Calculated properties

crystal  space group  system  theory  result
Ir2Cu3Al3  P3m1  neutral Ir vacancy (next to 6 Al and 5 Cu), 32-atom cell  vdW-DF  D(E) averaged from about 0.4 eV below to about 0.4 eV above E_F 0.358 states/eV per atom
IrPdNi2Si2  P4mm  -  DFT-PBEsol  D(E) averaged from about 0.4 eV below to about 0.4 eV above E_F 0.399 states/eV per atom
Nb5W  Cmmm  -  DFT-PBEsol  D(E) averaged from about 0.4 eV below to about 0.4 eV above E_F 1.181 states/eV per atom
TaZn2Ga4  I4/mmm  -  SOGGA  D(E) averaged from about 0.4 eV below to about 0.4 eV above E_F 0.358 states/eV per atom
Ti4N2AsSb  P-6m2  -  DFT-PBEsol  D(E) averaged from about 0.4 eV below to about 0.4 eV above E_F 0.524 states/eV per atom
Au2Cu3InSn6  Cm  neutral Cu vacancy (next to 1 Au, 1 Cu and 6 Sn), 36-atom simulation cell  HSEsol  D(E) averaged from about 0.4 eV below to about 0.4 eV above E_F 0.308 states/eV per atom
TaNb4N5  Cm  O substituting for N (site 4 of 5), 20% O  r2SCAN+rVV10  D(E) averaged from about 0.4 eV below to about 0.4 eV above E_F 0.313 states/eV per atom
Ru2Co3Ni5  P3m1  Pt-for-Ni substitution (site 4 of 5), dopant: Pt, 6.67%  DFT-PBEsol  D(E) averaged from about 0.4 eV below to about 0.4 eV above E_F 1.273 states/eV per atom; spin polarization P close to the Fermi level -36.62 %; total spin magnetic moment of the cell 21.65 μB; maximum local spin moment 1.773 μB